Calculated properties

| Formula | Symmetry | Case | Method | Remark | Isotropic ¹⁷O hyperfine coupling a [MHz] | Axial ¹⁷O hyperfine coupling b (A∥ = a + 2b) [MHz] | Quadrupole coupling eQVzz/h of ¹⁷O [MHz] | Net spin on the atom (in its Voronoi cell) [electrons] |
|---|---|---|---|---|---|---|---|---|
| alpha-Al2O3 | R-3c | C on Al's site next to Ca on Al's site, charge +1, spin 1/2, about C1 symmetry, nucleus: O with 2 Al at 1.80 to 1.83 Å and 1 Ca at 2.08 Å, with the most spin | DD-PBE0 on HSE06 geometries | a lower, rearranged state exists | -84.1 | -111 | -12.8 | 0.701 |
| monoclinic zirconia | - | Cl(O)–H(i), charge +1, spin 1/2, on the O site with 3 Zr at a mean 2.09 Å, about C1 symmetry, nucleus: O with 4 Zr at 2.11 to 2.30 Å, 2.11 Å from the atom with the most spin | DD-PBE0 on HSE06 geometries | this charge is never the stable one | 1.12 | -7.65 | -0.53 | 0.074 |